DFT results

r2SCAN+rVV10 gives an orthorhombic AlGaN2(110) [wurtzite (10-10)]/orthorhombic SrIn2O4(001) stack, fit 3 a work per unit area to separate the interface into two free surfaces of 2.29 J m⁻², a minimum distance across the interface d_min of 1.80 angstrom and an interface dipole potential of 0.920 eV. r2SCAN+rVV10 with HSE06 band edges gives a cubic Ag(111) contact to hexagonal BN(0001) (remark: this method failed a lab check: a barrier's change between two metals on one substrate) a Schottky barrier height for electrons of 2.54 eV and a Schottky barrier height for holes of 2.98 eV. r²SCAN gives Pr3NiTe in #63 a compression modulus of 49 GPa. HSE06 + spin-orbit coupling gives In0.8125Al0.1875As0.5P0.5/Hg0.4375Zn0.5625Se on MgSe(110) a valence band offset of In0.8125Al0.1875As0.5P0.5 with respect to Hg0.4375Zn0.5625Se of 0.261 eV, a calculated Eg(In0.8125Al0.1875As0.5P0.5) of 1.17 eV and a calculated Eg(Hg0.4375Zn0.5625Se) of 0.918 eV. r2SCAN+rVV10 predicts that a tetragonal SmSF(001)/cubic ZnSe(110) stack has a work per unit area to separate the interface into two free surfaces of 0.662 J m⁻², a minimum distance across the interface d_min of 2.42 angstrom and an interface dipole potential of -0.269 eV. r²SCAN predicts that an YNi4Si(130) slab in #65 (no spin) has a surface formation energy of 2.1 J m⁻². r2SCAN+rVV10 predicts that a cubic SrO(100)/orthorhombic GeS(001) stack has a work per unit area to separate the interface into two free surfaces of 0.272 J m⁻², a minimum distance across the interface d_min of 2.93 angstrom and an interface dipole potential of -0.798 eV. an optimally tuned hybrid (PBE-based) predicts that chalcopyrite MgSnP2 has a tuned short-range exact-exchange admixture of 23.6 % and a mean-square spread of the Wannier orbital chosen for optimal tuning of 3.00 Å². r2SCAN+rVV10 predicts that a cubic Ni(100)/tetragonal K2HgO2(001) stack has a minimum distance across the interface d_min of 3.32 angstrom and an interface dipole potential of 1.96 eV. r2SCAN+rVV10 gives monolayer GeSe stacked on monolayer SnS a binding energy between the layers of 22.0 meV/Å^2, an interlayer distance of 3.21 angstrom and an interface dipole energy of 0.0339 eV. r2SCAN+rVV10 gives a monoclinic TaSb2(001)/hexagonal BaAl2O4(0001) stack (remark: this method failed a lab check: work of separation) a work per unit area to separate the interface into two free surfaces of 1.59 J m⁻². r2SCAN+rVV10 predicts that a cubic LaCd(111)/cubic Pd(111) stack has a work per unit area to separate the interface into two free surfaces of 3.75 J m⁻², a minimum distance across the interface d_min of 2.64 angstrom and a work function difference (LaCd minus Pd) of -2.85 eV.